First-principles data

a rearranged form of amorphous Ta2O5 with OH, after adsorbing 0.8 HCl per nm², 1.27 nm² cell; r2SCAN+rVV10 (remark: one patch of a glass that a learned potential made; the starting surface has a lower form); Q_Bader (mean, before modification) of surface O that ends up bonded to 1 added H -1.17 e; mean atoms-in-molecules (AIM) Bader charge after the modification for surface O having 1 added H in its coordination shell -1.25 e; dbb(O–Ta), mean over intact back bonds, before modification, surface O bonded to 1 added H 1.948 Å; final mean length of surviving O–Ta back bonds at surface O coordinated by 1 added H 2.101 Å
reaction CH3OH* → CH2OH* + H* on Ru(0001) precovered with 1.3 hfac per nm², 1.59 nm² cell, hfac: hexafluoroacetylacetonate; rev-vdW-DF2 (remark: not checked against measurements); ΔE_rxn (species adsorbed separately) -0.17 eV
monoclinic HfO2 (space group P21/c), In on Hf's site next to interstitial H, charge -1, spin 1/2, about C1 symmetry, nucleus: In with 7 O at 2.09 to 2.37 Å, part of the defect, 4.22 Å from the atom with the most spin; HSE06 (remark: this charge is never the stable one; the isotropic part lacks core polarization); ¹¹⁵In isotropic hyperfine constant 5.44 MHz; b(¹¹⁵In) (A∥ = a + 2b) 0.18 MHz
Ta(110) (clean surface), O atom (bonded to C, and to 2 Ta of the surface) of intact adsorbed hexafluoroacetylacetone (enol), surface concentration Γ = 0.81 nm⁻²; r2SCAN on r2SCAN+rVV10 geometries; net Bader charge of the oxygen atom in the ground state -1.18 e; Q_Bader of O (final state, incl. core-hole charge) -0.75 e; Bader electrons gained by the adsorbate upon core-hole creation (overestimates the charge transfer) 0.61
diffusion of the pair of substitutional Ag and a vacancy on Al sites along the Σ5 (310)[001] symmetric tilt grain boundary in CsCl-type IrAl; RPBE (remark: not checked against measurements); segregation energy relative to the same defect in bulk IrAl (negative = favourable) -0.57 eV
vacant C site near the interface of SiO2 on 4H-SiC(1-100), in 4H-SiC, 2.0 Å from interface 1, site coordinated by 4 Si; HSE06 (remark: one site in one model; this method missed its lab check); Fermi contact coupling of 29Si at the atom carrying the most spin, charge state -1 -338.8 MHz
H3PO4/H3O⁺ pathway for Si–N cleavage of the SiO_xN_y model cluster Si(OSiH3)3-NHSiH3 in water, associative route in 1 M pre-associated etchant with 3 extra explicit solvent waters; ωB97M-V/C-PCM//B3LYP-D4 (remark: this method missed its lab check; the change with temperature is unreliable; ωB97M-V's Si-N barriers are far below those from measured etch rates); log10 of the per-bond transition state theory rate in s⁻¹ at 80 °C with 1 M preformed etchant complex 5.5; log10 of the per-bond transition state theory rate in s⁻¹ at 160 °C with 1 M preformed etchant complex 4.8
SH-treated Si dangling bond (N3 back-bonded) near the Si3N4/GaN interface on the polar faces, interface 2 between GaN (N face, (000-1)) and amorphous Si3N4, 1.0 Å into the Si3N4; HISS (remark: one site in one model; the site was built around H, so may be tight; a lower structure may be missing; the passivant also bonds to other atoms; the passivant doesn't stay bonded at the defect; the defect moves or rebonds away from this site; not checked against measurements); passivation reaction energy (negative if exothermic) exchanging atoms with orthorhombic S8 and H2 molecules (Fermi level at mid-gap of GaN) -1.58 eV; passivation energy ΔE_pass with H2S as precursor and 1/2 H2 as by-product (negative = exothermic), EF at midgap of GaN -1.08 eV